DFT results

crystal	space group	case	functional	remark	magnetic moment [μB per atom]
Ta2CrSi2C5	P3m1	-	SCAN+rVV10	-	0.17
full-Heusler InCo₂Fe	-	-	HISS	-	1.73
NdLuO₂	R3̄m	-	HSE06	-	0.87
C6H16CoN10O8	P-1	+1.2% biaxial strain in the (001) plane	r²SCAN0	-	0.07
VZrS₂Se₂	P6̄m2	-	r2SCAN	-	0.18
RuCoNi	P3m1	-	v2-sregTM	-	0.80
CuSrF₄	I4/mcm	-	TASK	-	0.17
Ag₂V₃TiZr₆	I4mm	-	r2SCAN	doubtful	0.38
Bi₂FeO₆	Pnnm	-	PBEsol	-	0.21
VZrMoS₆	P3m1	-	HSE06	-	0.12
LaCmBr₃Cl₃	P6̄	uniaxially strained by +1.5% along [112̄0]	PBEsol	-	0.88
KNdSe2	R-3m	-	LDA+U+SOC	not the ground state	0.73
Co₇Fe	Fmmm	-	r2SCAN	-	1.93
MoRaF₆	R3̄m	(112̄0) biaxial strain, ε = +2%	PBEsol	-	0.25
IrTl2AsO8	Cmmm	-	PBEsol	-	0.11
Ni₆PdRh₂Fe₃	Pmm2	-	HSE06	-	1.43
AlB2-type CrB2	P6/mmm	-	PBEsol	-	0.19
Fe₂Pr₂O₃Se₂	I4/mmm	(001) biaxial strain, ε = -1.5%	v2-sregTM	-	1.20
FeCo3Si2	C2/m	at 10 GPa	LDA	-	0.53
VMo2TaO8	P3m1	-	r²SCAN-L	-	0.13
Mg2Sc3MnS8	R-3m	at 3 GPa	LDA+SOC	doubtful: the smearing may have much effect on the result	0.28
B2 AuTi	-	at p = 2.5 GPa	HSE06	doubtful	0.66
InZnCe	P6₃/mmc	-	rev-vdW-DF2	-	0.26
MgMnMo2O8	P2	-	PBEsol	-	0.42